When cubic Cr2Al3 [P4132] is calculated with DFT (PBEsol) (remark: without LO-TO splitting), the highest zone-center phonon is 381 cm-1.